DFT results

Within r²SCAN+rVV10, amorphous B0.554N0.446:H (8 at.% H, mass density 2.849 g cm⁻³) (remark: a learned potential made the glass) is found to have a high-frequency dielectric constant of 5.48 and a static dielectric constant ε_0 of 9.14. Within DFT-r2SCAN, amorphous Fe4P (remark: a learned potential made the glass) is found to have a c_v (harmonic, 500 K) of 0.472 J/g·K and a c_v (harmonic, 600 K) of 0.478 J/g·K.